Simulation summary

Within BEEF-vdW, Ba2TaO4 in I4/mmm is found to have a DOS within ~0.4 eV of E<sub>F</sub> of 0.346 states/eV per atom.
A (10-10)-oriented surface of MgRh<sub>2</sub> in #194 (thickness t = 8.8 Å) was studied in GGA-PBEsol, where its work function φ equals 4.21 eV.
Neutral In on the Sb site (In<sub>Sb</sub>) in Au<sub>4</sub>In<sub>2</sub>Sb in #11 (periodic cell with 28 atoms) was studied in GGA-PBEsol, where its DOS within ~0.4 eV of E<sub>F</sub> equals 0.373 states/eV per atom.
Within DFT-LDA, a slab model of the (001) surface of Rb<sub>2</sub>HgGeSe<sub>4</sub> (~14 Å thick, indexed on the ordered crystal's axes, outermost Se replaced by Te) (remark: doubtful: the cells may differ in a second way, such as a distortion that only some of them made, so their differences needn't come from the stated change) is found to have an electron affinity (EA) of 3.98 eV.
Ni substituting for Co in Be4CoAl in F-43m (1 in 8) was studied in DFT-LDA, where its computed maximum bandgap in the neighbourhood of the Fermi energy equals 0.408 eV and its computed gap between the highest occupied and lowest unoccupied levels equals 0.000 eV.
Within HISS, Mg replacing In (Mg<sub>In</sub>) (site 1 of 4) in CaY<sub>2</sub>In<sub>9</sub> in #123 (substitution level 1/18) is found to have a DOS within ~0.4 eV of E<sub>F</sub> of 0.350 states/eV per atom.
A (010)-oriented surface of Nb<sub>8</sub>Fe in #69 (thickness t = 4.8 Å) was studied in HSE, where its DOS within ~0.2 eV of E<sub>F</sub> equals 0.696 states/eV per atom.
A slab model of the (110) surface of Pb<sub>3</sub>SnSe<sub>4</sub> (≈12-Å-thick layer, film plane {100} in the underlying cubic frame) was studied in HISS, where its ionisation energy equals 4.52 eV.
Ba4MgCuGe4O14 in P-4 was studied in r²SCAN, where its E<sub>f</sub> equals -2.43 eV per atom.
A neutral Br vacancy in RbO4Br in Pnma (48-atom cell) was studied in r²SCAN (remark: doubtful: the cell isn't fully relaxed), where its computed maximum bandgap in the neighbourhood of the Fermi energy equals 1.448 eV and its computed gap between the highest occupied and lowest unoccupied levels equals 0.626 eV.
A (001)-oriented surface of Ni<sub>5</sub>GeAs<sub>2</sub> in #71 (thickness t = 16.8 Å) was studied in HSE (remark: doubtful: it includes the strain energy of another functional's geometry), where its surface energy σ equals 1.18 J m⁻².
Rb<sub>2</sub>LiCdF<sub>6</sub> in #225 was studied in r²SCAN, where its E<sub>f</sub> equals -2.59 eV per atom.
Cd substituting for In (site 2 of 2) in Y3Sc2In2N7 in Imm2 (1 in 4) was studied in GGA-PBEsol, where its ΔE<sub>sub</sub> equals 1.75 eV.
A (11-20)-oriented surface of Y<sub>2</sub>ScN<sub>3</sub> in #164 (thickness t = 10.0 Å) was studied in r2SCAN+SOC (remark: doubtful: it includes the strain energy of another functional's geometry), where its surface energy σ equals 2.33 J m⁻².
Within HSE, the neutral Ge vacancy (V<sub>Ge</sub>) in La<sub>2</sub>GeS<sub>5</sub> in #55 (32 atoms per supercell, pure elements as reference) (remark: doubtful: it includes the strain energy of another functional's geometry) is found to have a ΔE<sub>f</sub> of 2.30 eV.
A (010)-oriented surface of CdHg<sub>2</sub>Zn<sub>2</sub>Se<sub>5</sub> in #44 (thickness t = 4.2 Å) was studied in r²SCAN, where its surface energy σ equals 0.24 J m⁻².
A sheet of LiTlCl4 in C2/m (3 layers) was studied in optB86b-vdW, where its electron affinity (EA) equals 5.86 eV.
A (010)-oriented surface of Mg<sub>4</sub>La<sub>2</sub>IrRh in #38 (thickness t = 10.4 Å) was studied in r²SCAN, where its work function φ equals 3.13 eV.
RaIrPtSe4O2 in C2 was studied in r²SCAN, where its atomic volume equals 23.0 A^3/atom.
Within optB88-vdW, Hf<sub>2</sub>SnS<sub>6</sub> in #162 (remark: doubtful: it includes the strain energy of another functional's geometry) is found to have an E<sub>f</sub> of -1.33 eV per atom.
Sr<sub>2</sub>PoS in #123 was studied in rev-vdW-DF2, where its atomic volume equals 34.3 A^3/atom.
Within HSE, a (110)-oriented surface of HfO<sub>2</sub> in #12 (thickness t = 8.9 Å) is found to have a mean nearest-neighbor separation of 1.986 Å, a slab thickness between the outermost nuclei of 7.558 Å and a shortest nearest-neighbor distance of 1.932 Å.
Within r²SCAN, a (10-10)-oriented surface of Ti<sub>6</sub>NO in #163 (thickness t = 8.9 Å) is found to have a computed energy band gap of 0.00 eV.
Within HSE06+D3(BJ), a sheet of Mo2ReS5Te in Cm (2 layers) (remark: doubtful) is found to have a work function φ of 4.77 eV.